DFT results

YAu4In3 intermetallic (space group R-3m, no. 166)
functional: r2SCAN
Bader volume averaged over Y sites: 15.2 Å3
Bader volume averaged over Au sites: 24.7 Å3
Bader volume averaged over In sites: 18.3 Å3